Calculations on the bimolecular gas-phase exchange Pt(CH$_{2}$CHCH$_{2}$)$_{2}$ + BH$_{3}$ → PtH(CH$_{2}$CHCH$_{2}$) + BH$_{2}$CH$_{2}$CHCH$_{2}$ with ωB97X-D3(BJ) yield a ΔS$_{TS}$ (298 K, 1 bar, singlet, step 1 of 2, vs. separated reactants) of -141.9 J/(mol K) and a vibrational zero-point term in H(TS) − H(separated reactants) for elementary step 1 of 2 along the singlet route of 9.0 kJ mol⁻¹.
Calculations on the gas-phase oxidative addition Rh(EtCp)(CO) + CH4 → RhH(EtCp)(CH3)(CO) with ωB97X-D3(BJ) yield a ΔS$_{TS}$ (298 K, 1 bar, singlet, step 2 of 2, vs. separated reactants) of -137.3 J/(mol K) and a vibrational zero-point term in H(TS) − H(separated reactants) for elementary step 2 of 2 along the singlet route of 1.1 kJ mol⁻¹.